First-principles data

crystal & symmetry & method & result \\
\hline
BeZnSi2P4 & I-4 & HSE06 with spin-orbit coupling where it matters, averaged at 300 K, over all directions & direction-averaged hole mass from HSE06 0.53 m0 \\
La2Al17 & R-3m & r2SCAN & computed energy band gap 0.00 eV \\